Simulation summary

formula & space group & method & volume by a learned potential, on a structure that it relaxed and DFT didn't [Å³ per atom] & formation energy by a learned potential, on a structure that it relaxed and DFT didn't [eV per atom] & energy above rivals by a learned potential, on a structure that it relaxed and DFT didn't [meV per atom] \\
\hline
Ta$_2$Ir$_5$Si & P4/mbm & a learned potential, on a structure that the potential relaxed and DFT didn't & 14.74 & -0.590 & 144 \\
SiB$_5$C & Cm & a learned potential, on a structure that the potential relaxed and DFT didn't & 8.40 & -0.028 & 86 \\
BeB11CAs3 & P1 & a learned potential, on a structure that the potential relaxed and DFT didn't & 9.77 & -0.007 & 203 \\
AuRuF7 & P-1 & a learned potential, on a structure that the potential relaxed and DFT didn't & 14.89 & -1.315 & 32 \\
LiHgBi & Pnma & a learned potential, on a structure that the potential relaxed and DFT didn't & 25.64 & -0.256 & 53 \\
Ni$_2$SiTe$_4$ & Pnma & a learned potential, on a structure that the potential relaxed and DFT didn't & 23.27 & -0.118 & 155 \\
Ca2CoZn2As3 & P63/mmc & a learned potential, on a structure that the potential relaxed and DFT didn't & 20.35 & -0.727 & 93 \\
LaAu & I4$_1$md & a learned potential, on a structure that the potential relaxed and DFT didn't & 29.00 & -0.590 & 185 \\